| Compound | Space group | Functional | Result |
|---|---|---|---|
| Tl$_2$AgI$_3$ | R-3 | GGA-PBE | computed least direct gap 2.41 eV |
| Fe12ZnC4 | Im-3 | a learned potential, which relaxed it where DFT didn't | volume, as a learned potential alone relaxes it 10.52 Å³ per atom; formation energy, as a learned potential alone relaxes it 0.142 eV per atom; energy above rivals, as a learned potential alone relaxes it 145 meV per atom |